[transition-state theory on RPBE with r2SCAN+rVV10's prefactor] lone Ti adatom at a step of Cu(100) whose edge runs along a close-packed row (remark: the same calculation in r2SCAN+rVV10 missed its lab check on barriers): rate constant k(25 °C) per path for descent of the step by hopping = 0.00062 s⁻¹, rate constant k(100 °C) per path for descent of the step by hopping = 0.97 s⁻¹, rate constant k(250 °C) per path for descent of the step by hopping = 4200 s⁻¹, rate constant k(400 °C) per path for descent of the step by hopping = 440000 s⁻¹
[RPBE] near-interface trivalent silicon (two N back bonds, one O back bond), Si4O5N2 on Si(001), 1.9 Å into the amorphous Si4O5N2 from interface 1, total charge 0, reaction: Si-H + NH3 → Si-NH2 + H2 (remark: one path at one site in one model; a route with other bond changes is lower; an end point may not be fully relaxed; more than one step, with one saddle converged; not checked against measurements): relative energy of the transition structure (zero: neutral passivated defect alone + gaseous NH3) = 2.79 eV
[PBEsol] Al_4 cluster on low-cristobalite SiO2(101) with 4.9 single silanol groups per square nanometre, adsorbed without reacting with the surface (remark: the same calculation in r2SCAN+rVV10 missed its lab check; may include a change of the surface itself; rests on an intact structure that is metastable against reacting with the surface; the flat form isn't level): energy of the heaped or upright form less the flat-lying form = -0.10 eV
[HISS] oxygen interstitial close to the amorphous Al2O3/amorphous InGa3Zn2O8 interface, 6.4 Å into the amorphous InGa3Zn2O8 from interface 2, bonded to 1 O at charge +2, bonded to 1 Ga + 2 In + 1 Zn at charge -2, Fermi level at the VBM of amorphous InGa3Zn2O8, against O2 molecules (remark: one site in one model; not checked against measurements): E_form(q = +2) = -2.04 eV, E_form(q = +1) = -0.76 eV
[LAK with a full core hole on r2SCAN geometries] amorphous phase of InGaZnO4 (270 K/ps quench), O atom (neighbours Ga at 1.87 Å (which has 3 O), Zn at 2.04 Å (4 O), In at 2.18 Å (5 O), In at 2.29 Å (6 O); 3.25 Å from the defect) at an O vacancy (charge 0; the missing O was bonded to 1 In and 2 Ga; nearest metals Ga at 1.7 Å, In at 2.0 Å, Ga at 2.1 Å, Ga at 3.0 Å and Zn at 3.3 Å), 1 eV broadening applied, energy calibrant: measured ZnO peak (remark: such values missed their lab check; a learned potential made the glass): O K-edge absorption onset at a cross section of 0.25 Mb = 531.41 eV, center of mass of the O K-edge XAS spectrum between 528 and 548 eV = 538.71 eV, oxygen K-edge absorption peak energy (1st of 3 peaks) = 533.8 eV, energy of the 2nd of 3 peaks in the O K-edge XANES = 537.7 eV, energy position of peak 3 of 3 in the O K-edge absorption spectrum = 538.9 eV
[harmonic transition-state theory on RPBE//rev-vdW-DF2] the reaction SiH3I* → SiH2I* + H* on Si-terminated C49-TiSi2(021) (axes a < c < b) (remark: it probably has a faster way to split; further bonds break past the saddle; the reactant is unbound in this method, so this means little): log10 of the forward rate coefficient in s⁻¹ at 200 °C = 12.0, log10 of the forward rate coefficient in s⁻¹ at 300 °C = 12.1, log10 of the forward rate coefficient in s⁻¹ at 400 °C = 12.1
[r2SCAN] wurtzite AlN, carbon on the nitrogen site (C_N), charge state q = 0, spin S = 1/2: d(C–Al) to the closest Al atom = 1.92 Å, bond-stretching force constant k between C and its nearest Al neighbor = 12.1 eV/Å², 2nd to 3rd shortest C–Al interatomic distance = 1.94 Å, radial force constant kr between C and each of the 2nd to 3rd closest neighbouring Al atoms = 9.5 eV/Å², d(C–Al) for the 4th nearest Al atom = 2.02 Å, bond-stretching force constant k between C and its 4th closest Al atom = 4.8 eV/Å²
[r2SCAN (VASP)] Ru (space group Fm-3m), Ca on Ru's site at the intrinsic stacking fault on (111) (remark: not checked against measurements; the reference site may not be converged): E_seg at the site nearest the fault plane, negative for binding = 0.848 eV, segregation energy at the lowest-energy site near the fault (negative = bound) = -0.131 eV